First-principles data

When Cs2Cd2SSe2 in C2/m is calculated with rSCAN, the calculated band gap Eg is 1.78 eV.
We ran PBEsol on sodium chloride (NaCl2) in C2/m and found that its calculated band gap Eg is 2.57 eV.
When strontium aluminum telluride (SrAl2Te4) in P4/nbm (-3% biaxial strain in the (110) plane, other dimensions held) is calculated with LDA, the calculated band gap Eg is 0.97 eV.
When ordered HfSe1.5Te0.5 in Cm (at 8 GPa) is calculated with r²SCAN+D3(BJ), the calculated band gap Eg is 0.00 eV.
When Na3Ag2F4Br in Cm is calculated with HSE06, the calculated band gap Eg is 3.32 eV.
We ran HSE06 on Si7C in P-4m2 (remark: doubtful) and found that its calculated band gap Eg is 0.27 eV.
We ran mTASK on 10H-carborundum in P3m1 (+0.5% uniaxial strain along [0001]) and found that its calculated band gap Eg is 2.76 eV. Measurements on unstrained SiC (phase not stated) find a band gap of 2.9 eV.
When Na2SrSnBr6 in R3 (on the lattice of Na2CaSnBr6) is calculated with revM11, the calculated band gap Eg is 8.65 eV.